Computed values

AlMe3 adsorbed on bare rutile GeO2(110), molecular adsorbate, areal density 0.93 nm⁻² by RPBE-D3//r²SCAN+rVV10 (remark: not checked against measurements; the gap nearly closes, so it's sensitive to the cell and method; depends on the slab's thickness; at best metastable, as a reacted form is lower in r2SCAN+rVV10) -> binding energy relative to ½ Al2Me6(g) (negative = more stable than the free dimer) -0.59 eV
AlMe3 adsorbed on fluorinated MgO(111), with 13.1 bridging F per nm², molecular adsorbate, areal density 1.09 nm⁻² by ωB97M-V//r²SCAN+rVV10 (remark: not checked against measurements) -> binding energy relative to ½ Al2Me6(g) (negative = more stable than the free dimer) 0.02 eV
one Ne atom on free-standing monolayer 1H-WSe2 with two Se vacancies, one in each face and as close as they can be by RPBE-D3(0) on r²SCAN+rVV10 geometries (remark: r2SCAN+rVV10 missed its lab check on the few such cases measured) -> physisorption energy E_phys (negative if exothermic) -0.069 eV
O adsorbed on Al-terminated RuAl(100), oxygen in the energetically favored site, area density 1.4 nm⁻² by BEEF-vdW on rescaled rev-vdW-DF2 geometries (remark: the same calculation in rev-vdW-DF2 missed its lab check on pure metals) -> energy of adsorption per O atom from H2O gas with release of H2 gas (negative for an exothermic process) -1.23 eV
GaN (000-1) face covered with adsorbed hydrogen, reaction GaCH3(g) → GaCH3* (adsorption of a growth species), 75% H coverage of the top-layer atoms, lateral cell area 1.05 nm² by r²SCAN+rVV10 (remark: not checked against measurements) -> adsorption energy E_ads (negative if bound) -1.35 eV
AlMe3 adsorbed on amorphous Si3N4 with 4.3 F and 4.3 NH per nm², molecular adsorbate, areal density 0.86 nm⁻² by r²SCAN+rVV10 in VASP (remark: not checked against measurements; one small patch, and a learned potential made the glass; the surface is metastable, as it has a lower form) -> binding energy relative to ½ Al2Me6(g) (negative = more stable than the free dimer) -0.52 eV
H adatom on Rh(111), hydrogen in the energetically favored site, area density 1.8 nm⁻² by r²SCAN+rVV10 on rescaled rev-vdW-DF2 geometries (remark: the same calculation in rev-vdW-DF2 missed its lab check on pure metals; the slab may have a lower magnetic state) -> ΔE_ads for ½ H2(g) + * → H* (negative if exothermic) -0.62 eV
AlMe3 adsorbed on bare monoclinic WO3(001), molecular adsorbate, areal density 0.92 nm⁻² by HSE06-D3//r²SCAN+rVV10 (remark: not checked against measurements; the gap nearly closes, so it's sensitive to the cell and method; at best metastable, as a reacted form is lower in r2SCAN+rVV10) -> binding energy relative to ½ Al2Me6(g) (negative = more stable than the free dimer) -0.57 eV
single Cl2 molecule on a suspended graphene membrane with a nanopore left by one missing six-membered ring and 6 oxygen atoms replacing the rim carbons by RPBE-D3(0) on r²SCAN+rVV10 geometries (remark: r2SCAN+rVV10 missed its lab check on the few such cases measured) -> physisorption energy E_phys (negative if exothermic) -0.200 eV, energy at the in-pore minimum relative to the free gas 0.46 eV
AlCl3 on Cl-functionalized α-cristobalite SiO2(101) (4.9 Cl per nm²), molecular adsorbate, areal density 0.61 nm⁻² by rev-vdW-DF2//r²SCAN+rVV10 (remark: not checked against measurements) -> adsorption energy relative to ½ Al2Cl6 0.13 eV
AlMe3 adsorbed on Si0.5Ge0.5(100)-(2×1), with one H on each dimer atom, molecular adsorbate, areal density 0.82 nm⁻² by HSE06-D3//r²SCAN+rVV10 (remark: not checked against measurements; one random arrangement of the alloy; at best metastable, as a reacted form is lower in r2SCAN+rVV10) -> binding energy relative to ½ Al2Me6(g) (negative = more stable than the free dimer) -0.16 eV
AlMe2Cl/Si(100)-(2×1):Cl with one Cl on each dimer atom, molecular adsorbate, areal density 0.85 nm⁻² by RPBE-D3//r²SCAN+rVV10 (remark: not checked against measurements; at best metastable, as a reacted form is lower in r2SCAN+rVV10) -> E_ads (vs. ½ [AlMe2Cl]2) 0.27 eV
one H2O molecule on free-standing monolayer 1H-MoS2 with two S vacancies, one in each face and as close as they can be by HSE06-D3(BJ) on r²SCAN+rVV10 geometries (remark: r2SCAN+rVV10 missed its lab check on the few such cases measured; the molecule can also react with the sheet) -> physisorption energy E_phys (negative if exothermic) -0.210 eV
AlCl3 on the bare Ta-terminated θ-TaN(0001) surface, molecular adsorbate, areal density 1.12 nm⁻² by vdW-DF2 (remark: the same calculation in r2SCAN+rVV10 missed its lab check; the surface is metastable, as it has a lower form; at best metastable, as a reacted form is lower in r2SCAN+rVV10) -> adsorption energy relative to ½ Al2Cl6 -1.35 eV
AlCl3 adsorbed on fluorinated monoclinic HfO2(001), with 7.6 bridging F per nm², coverage 0.95 per nm², intact by RPBE-D3//r²SCAN+rVV10 (remark: not checked against measurements; one of several forms of this termination; the surface is metastable, as it has a lower form) -> adsorption energy relative to ½ Al2Cl6 -1.15 eV
AlMe2Cl adsorbed on AlN(0001), with NH2 on three in four of the top Al atoms and NH3 on the rest, molecular adsorbate, areal density 1.00 nm⁻² by ωB97M-V//r²SCAN+rVV10 (remark: not checked against measurements; the slab has an unscreened polarization field) -> E_ads (vs. ½ [AlMe2Cl]2) -0.73 eV
AlMe3 adsorbed on bare zinc-blende ZnS(110), coverage 0.82 per nm², intact by RPBE-D3//r²SCAN+rVV10 (remark: the same calculation in r2SCAN+rVV10 missed its lab check) -> binding energy relative to ½ Al2Me6(g) (negative = more stable than the free dimer) -0.50 eV
AlCl3(ads) on bare β-phase Ga2O3(010), molecular adsorbate, areal density 0.73 nm⁻² by RPBE-D3//r²SCAN+rVV10 (remark: not checked against measurements; the surface is metastable, as it has a lower form; at best metastable, as a reacted form is lower in r2SCAN+rVV10) -> adsorption energy relative to ½ Al2Cl6 -2.19 eV
AlMe2Cl adsorbed on a free monolayer of h-BN, molecular adsorbate, areal density 0.74 nm⁻² by RPBE-D3//r²SCAN+rVV10 (remark: not checked against measurements) -> E_ads (vs. ½ [AlMe2Cl]2) 0.09 eV
AlCl3 adsorbed on Ge(111)-(1×1)-H with monolayer H termination of the top Ge atoms, molecular adsorbate, areal density 0.80 nm⁻² by rev-vdW-DF2//r²SCAN+rVV10 (remark: not checked against measurements) -> adsorption energy relative to ½ Al2Cl6 -0.07 eV
AlCl3 adsorbed on fluorinated bixbyite Y2O3(111), with 9.3 F per nm², coverage 0.52 per nm², intact by RPBE-D3//r²SCAN+rVV10 (remark: not checked against measurements; one of several forms of this termination) -> adsorption energy relative to ½ Al2Cl6 -1.98 eV
Cl adatom on Ir(100), chlorine in the energetically favored site, area density 1.7 nm⁻² by RPBE on rescaled rev-vdW-DF2 geometries (remark: the same calculation in rev-vdW-DF2 missed its lab check on pure metals; the real surface reconstructs, unlike this one) -> adsorption energy (Cl taken from gaseous HCl minus ½ H2, negative if exothermic) -0.74 eV
single Xe atom on a pristine freestanding hexagonal SiO2 bilayer by RPBE-D3(0) on r²SCAN+rVV10 geometries (remark: r2SCAN+rVV10 missed its lab check on the few such cases measured) -> physisorption energy E_phys (negative if exothermic) -0.163 eV, energy at the in-pore minimum relative to the free gas 1.25 eV
clean GaAs (110) facet, reaction GaCH3(g) → GaCH3* (adsorption of a growth species), 1.35 nm² slab cell by RPBE//r²SCAN+rVV10 (remark: not checked against measurements) -> adsorption energy E_ads (negative if bound) -1.17 eV